Simulation summary

NaCdF3 [#161] by SevenNet-l3i5 (machine-learned potential) -> atomic volume 15 Å3/atom
SnCd2STe2 [C2/m] by DFT (PBEsol) -> atomic volume 26 Å3/atom
Sc7Ni2Te2 [#44] by SevenNet-l3i5 (machine-learned potential) -> atomic volume 22 Å3/atom
Bi2CN2O2 [#164], (10-10) plane strained biaxially by +1.2% by BEEF-vdW -> atomic volume 16 Å3/atom